Mo2S2SeTe in P3m1 by PBEsol+DMFT → largest long-lived d-shell local moment in the paramagnetic state 0.140 μB, max. instantaneous d moment 1.819 μB, quasiparticle mass renormalisation 1.134
Ti3Te2Se in R32, on the lattice of Zr3Te2Se by PBEsol+DMFT → largest long-lived d-shell local moment in the paramagnetic state 0.223 μB, max. instantaneous d moment 1.724 μB, quasiparticle mass renormalisation 1.385
TaNbC in P31m by PBEsol+DMFT → largest long-lived d-shell local moment in the paramagnetic state 0.079 μB, max. instantaneous d moment 1.689 μB, quasiparticle mass renormalisation 1.044
Mg4NbO4S in I4/m by PBEsol+DMFT → largest long-lived d-shell local moment in the paramagnetic state 1.670 μB, max. instantaneous d moment 2.143 μB
I6Pb2V in C2/m, in the VSn2I6 lattice by PBEsol+DMFT → largest long-lived d-shell local moment in the paramagnetic state 3.009 μB, max. instantaneous d moment 3.090 μB
NbRhSi in F-43m by PBEsol+DMFT → largest long-lived d-shell local moment in the paramagnetic state 0.050 μB, max. instantaneous d moment 1.708 μB
In2NbZn in P4/mmm by PBEsol+DMFT → largest long-lived d-shell local moment in the paramagnetic state 0.284 μB, max. instantaneous d moment 1.791 μB, quasiparticle mass renormalisation 1.169
L12 Al3Nb by PBEsol+DMFT → largest long-lived d-shell local moment in the paramagnetic state 0.094 μB, max. instantaneous d moment 1.705 μB, quasiparticle mass renormalisation 1.071
Al4NbZr in F-43m by PBEsol+DMFT → largest long-lived d-shell local moment in the paramagnetic state 0.079 μB, max. instantaneous d moment 1.746 μB, quasiparticle mass renormalisation 1.044
BCo2 in I4/mcm by PBEsol+DMFT → largest long-lived d-shell local moment in the paramagnetic state 0.464 μB, max. instantaneous d moment 1.494 μB, quasiparticle mass renormalisation 1.778
HfMnPdRh in F-43m by PBEsol+DMFT → largest long-lived d-shell local moment in the paramagnetic state 3.841 μB, max. instantaneous d moment 3.940 μB
CrFeNi3Pd in R3m by PBEsol+DMFT (remark: not the ground state) → largest long-lived d-shell local moment in the paramagnetic state 4.136 μB, max. instantaneous d moment 4.258 μB